Computed values

Task: estimate the r²SCAN+D3(BJ) result for monoclinic NbTe3 in P21/m.
Answer: lattice constant a 5.899 Å, lattice constant b 3.700 Å, lattice constant c 10.07 Å, density 7.279 g/cm³, mean distance to the nearest neighbour 2.848 Å and β of the conventional cell 98.92 °

Q: What does DFT (r2SCAN) give for hexagonal BiCs4Rb2Sb in P-6m2?
A: The lattice constant a is 6.492 Å and the lattice constant c is 12.00 Å.